Simulation summary

Q: What does GGA-PBEsol give for B2 nickel monoaluminide(110) (10.2 Å film)?
A: The electronic density of states near the Fermi level (within about 0.2 eV) is 0.490 states/eV per atom.